According to EAM (force field), TiAu4 (I4/m, tetragonal) (-2% (001) biaxial strain) has a V/N of 17.3 Å^3/atom.